Computed values

Q: What does transition-state theory on r2SCAN+rVV10 give for a H adatom on Cu(111) (remark: this method missed its lab check on barriers; only a scale, as the barrier is under 3 kT)?
A: The hop frequency per pathway in the easiest direction at 250 °C is 7.8e+11 s⁻¹ and the hop frequency per pathway in the easiest direction at 400 °C is 1.5e+12 s⁻¹.

Task: estimate the RPBE on r2SCAN geometries result for the I3 (T2) stacking fault on (0001) in ruthenium in P6$_3$/mmc (remark: not checked against measurements).
Answer: planar fault energy 720 mJ/m²

Task: estimate the r2SCAN+rVV10 result for the reaction Si-H + NH3 → Si-NH2 + H2 of one molecule with one Si-H bond in hydrogenated amorphous silicon carbide (SiC:H) with 42% H (modelled as Si40C44H60) (at one 1.5 Å bond picked for a low transition state, with the attacked Si bonded to 1 H and 3 C, and the leaving H to 1 Si) (remark: not checked against measurements; the glass is a bond-switching model).
Answer: energy of the unreacted molecule adjacent to the bond vs. the isolated molecule and guest-free glass -0.29 eV

Q: What does HISS give for O vacancy in amorphous In–Ga–Zn–O with a cation ratio In:Ga:Zn of 5:1:3 (Δμ = 0 relative to ½O$_2$, E$_F$ = CBM, sample 5 with 168 atoms) (remark: a learned potential made the glass; not checked against measurements; corrected for the glass's own relaxation)?
A: The ΔE$_f$ of the most stable configuration among the sites, q = 0 is 2.38 eV.

Task: estimate the rev-vdW-DF2//r2SCAN+rVV10 result for the reaction O-H* + MoO2Br2 → O-MoOBr2(OH)* on model native oxide of W: a-WO$_3$, 4.1 OH nm⁻² (supercell area of 1.46 nm²) (remark: r2SCAN+rVV10 missed its lab check on barriers; a lower path may exist; one patch of a glass that a learned potential made).
Answer: activation barrier from the adsorbed state 0.58 eV and apparent barrier (transition state vs. separated reactants) -0.01 eV

Q: What does B2GP-PLYP-D3(BJ)//ωB97X-D3(BJ) give for the electron-attachment-induced cleavage of vapor-phase AlH$_2$(NCO) into neutral AlH(NCO) and the atomic hydrogen anion (remark: not checked against measurements)?
A: The 0 K thermochemical threshold energy is 3.01 eV.

Q: What does HSE06 give for an O vacancy holding two H (charge +1; as two H on metals; the missing O was bonded to 1 In and 3 Zn; nearest metals In at 1.9 Å, Zn at 2.1 Å, Zn at 2.2 Å, Zn at 2.4 Å and In at 3.3 Å) in amorphous In-Zn-O with In:Zn = 1:3 (remark: not checked against measurements; a learned potential made the glass; the structure isn't a minimum in HSE06)?
A: The energy of charge state q minus the mean energy of states q−1 and q+1 (q is never stable when positive) is 2.10 eV.

Task: estimate the HSE06 on r2SCAN+rVV10 geometries result for NaCl-type GaN with 8.33% Zn and 8.33% Zr substitution on the cation sublattice (relaxed lattice parameters and positions (zero stress), one Ga$_{40}$Zn$_4$Zr$_4$N$_{48}$ SQS, no configurational averaging) (remark: not checked against measurements).
Answer: E$_{VBM}$ − E$_{VBM}$(wurtzite), aligned at the anions 0.05 eV and LUMO level relative to the wurtzite phase's LUMO, aligned at the anions -0.75 eV

Q: What does HISS give for an O₂Si-back-bonded Si dangling bond near the SiO$_2$/Si(001) interface of model 2 (0.9 Å into the amorphous SiO2 from interface 1, total charge 0, reaction: Si-H + HF → Si-F + H2) (remark: one path at one site in one model; not checked against measurements)?
A: The energy of the transition state with respect to a lone neutral passivated site and a free HF molecule is 1.47 eV, the E$_{final}$ − [E(isolated neutral passivated site) + E(HF, gas)] is -1.31 eV and the reaction energy from isolated reactants to isolated products is -1.32 eV.

Q: What does r2SCAN+rVV10 give for one yttrium atom on a suspended hexagonal BN single layer with one boron monovacancy (as-landed position, N$_{sheet}$ = 71 with PBC)?
A: The E$_{HOMO}$ − E$_{vac}$ (atom side) is -4.90 eV and the LUMO energy relative to the vacuum level on the atom's side is -1.57 eV.

Q: What does PBE0-D3(BJ)//ωB97X-D3(BJ) give for the gas-phase dissociative electron attachment e⁻ + SiH2(OEt) → SiH(OEt) + H⁻ (remark: not checked against measurements)?
A: The 0 K thermochemical threshold energy is 1.80 eV.

Q: What does ωB97M-V/C-PCM//B3LYP-D4 give for the aqueous cleavage of the Si-O bond of Si(CH=CH2)(OH)2-OSiH3 (a cluster model of a low-k film or a silane's monolayer) by HF2⁻ (extra explicit waters: 3, etchant: 1 M, mechanism: associative) (remark: this method missed its lab check; the change with temperature is unreliable)?
A: The log10 of the Eyring rate constant per bond (s⁻¹) at 80 °C and 1 M etchant is 3.0.

Q: What does r2SCAN-D4/SMD//B3LYP-D4 give for the aqueous cleavage of the Si-O bond of Si(OH)3-OSO2OH (a cluster model of SiO2 in sulfuric acid) by water (3 further explicit waters, in pure water, associative path) (remark: this method missed its lab check; the change with temperature is unreliable)?
A: The log10 of the per-bond transition state theory rate in s⁻¹ at 80 °C in pure H2O is 7.4 and the log10 of the per-bond transition state theory rate in s⁻¹ at 160 °C in pure H2O is 8.3.

Task: estimate the RPBE + dilute-defect thermodynamics result for interstitial Al in PtAl2 in Fm-3m (in an open site, not as a dumbbell, lowest such form found) (remark: not checked against measurements).
Answer: apparent activation energy of defect formation at 300 °C in the perfectly stoichiometric compound 0.57 eV, effective defect formation energy E$_f$,eff from the local Arrhenius slope of concentration at 300 °C, off-stoichiometric with 0.2 at.% excess Al 0.18 eV and effective defect formation energy E$_f$,eff from the local Arrhenius slope of concentration at 300 °C, off-stoichiometric with 0.2 at.% excess Pt 0.86 eV

Task: estimate the HSE06 on r2SCAN geometries result for an O atom (bonded to 2 In, 1 Ga and 1 Zn at 1.84 to 2.41 Å) in InGaZnO$_4$ (amorphous) (defect-free, melt-quenched sample 3) (remark: such values missed their lab check; a learned potential made the glass).
Answer: nuclear quadrupole coupling constant C_Q of ¹⁷O -3.51 MHz

Q: What does RPBE + transition-state theory with r2SCAN vibrations give for niobium disilicide in P6$_2$22 (Nb-rich by 0.2 at.%) (remark: the same calculation in r2SCAN missed its lab check on diffusion in compounds; a lower path may exist)?
A: The E$_a$ of Nb net-transport diffusivity (not tracer) at 300 °C, ∥ c is 1.58 eV, the base-10 logarithm of the net-transport diffusion coefficient of niobium along [001], as distinct from its tracer value, in cm²/s at 100 °C is -26.1, the base-10 logarithm of the net-transport diffusion coefficient of niobium along [001], as distinct from its tracer value, in cm²/s at 300 °C is -18.5 and the base-10 logarithm of the net-transport diffusion coefficient of niobium along [001], as distinct from its tracer value, in cm²/s at 400 °C is -16.5.

Task: estimate the ωB97M-V/SMD//B3LYP-D4 result for the aqueous cleavage of the Si-N bond of Si(NH2)2(OH)-NHSiH3 (a cluster model of silicon nitride) by H2PO4⁻ (3 further explicit waters, etchant at 1 mol/L, associative path) (remark: this method missed its lab check; the change with temperature is unreliable; ωB97M-V's Si-N barriers are far below those from measured etch rates).
Answer: maximum Gibbs energy rise from the reactants or any minimum to a later transition state at 80 °C 51.0 kJ mol⁻¹, log10 of the Eyring rate constant per bond (s⁻¹) at 80 °C and 1 M etchant 5.3, maximum Gibbs energy rise from the reactants or any minimum to a later transition state at 160 °C 67.1 kJ mol⁻¹ and log10 of the Eyring rate constant per bond (s⁻¹) at 160 °C and 1 M etchant 4.9

Task: estimate the PBEsol on HSE06 geometries result for the model's 2 Ga atoms bonded to three N and one H in the GaN in a stack of SiO$_2$/GaN structure with polar interfaces (remark: atoms' shifts narrowly missed their lab check; one small model of the interface).
Answer: average initial-state gallium 2p core-level binding energy shift with respect to the mean line position within the GaN -0.53 eV, initial-state Ga 2p XPS shift (minimum, referenced to the average peak position inside the GaN) -0.60 eV and highest initial-state Ga 2p core-level shift with respect to the mean in the GaN interior -0.46 eV

Task: estimate the RPBE//rev-vdW-DF2 result for MoO(acac)/Mo(110) (acac: acetylacetonate) (remark: the same calculation in rev-vdW-DF2 missed its lab check).
Answer: E$_f$ (vs. Mo(s), CH$_4$(g), H$_2$O(g), H$_2$(g)) 4.31 eV

Q: What does r2SCAN give for N on O's site in a stack of orthorhombic Hf0.5Zr0.5O2 between W(001) electrodes with 6.0 more O per nm² (1.3 Å from the outermost electrode layer at interface 2, site with 1 Hf + 2 W nearest neighbours, areal density 7.5×10¹³ cm⁻²) (remark: one site in one model; only its sign was checked against measurements)?
A: The electron injection barrier shift (positive = EWF increase) is 0.05 eV.

Task: estimate the r2SCAN-D4//PBE0-D3(BJ) result for the gas-phase reaction PH2(OtBu) → PH + tBuOH (remark: not checked against measurements).
Answer: ΔH$_{rxn}$ at 298 K 202.8 kJ mol⁻¹

Task: estimate the r2SCAN result for the Σ11 (554)/(-1-18)[1-10] asymmetric tilt grain boundary in bcc Ta (remark: this method missed its lab check).
Answer: grain boundary energy per unit area 1.488 J m⁻² and excess volume per unit area 0.12 angstrom

Q: What does RPBE//r2SCAN+rVV10 give for the reaction SiH4(g) → SiH3* + H* (dissociative adsorption) at the two atoms of one dimer (bare Si and bare Si) on clean Si(001)-2×1, with one Ge atom just under the site (2.36 nm² cell) (remark: not checked against measurements)?
A: The E$_{ads}$ before reaction (negative = bound) is 0.00 eV and the reaction energy from separated reactants to product is -1.69 eV.

Q: What does harmonic transition-state theory on rev-vdW-DF2 give for the dissociation of cyclo[C(CH$_2$CH$_3$)(SiI$_3$)CHCHCHCH]* into cyclo[C(CH$_2$CH$_3$)(SiI$_2$)CHCHCHCH]* and I* on the Si-terminated IrSi(011) surface (axes b < a < c) (remark: this method missed its lab check on barriers)?
A: The log10(k$_1$/s⁻¹), forward step, T = 200 °C is 2.6, the log10(k$_1$/s⁻¹), forward step, T = 300 °C is 4.6, the log10(k$_1$/s⁻¹), forward step, T = 400 °C is 6.0, the 300 °C reverse rate constant per site at unit coverages, log10(k/s⁻¹) is -15.7 and the common logarithm of the reaction probability per molecule striking the surface from the gas at 300 °C is -0.1.